Computed values

TaWSi2 in Pm, on the lattice of TaWAl2 / GGA-PBEsol / calculated band gap 0.0 eV
ordered Ga<sub>0.6</sub>Al<sub>0.4</sub>As in Imm2, #44 / DD-RSH-CAM / calculated band gap 2.0 eV [expt.: Ga0.6Al0.4As (alloy, F-43m): band gap 1.92 eV (film, 296 K, band-edge photoluminescence peak energy, composition by AES)]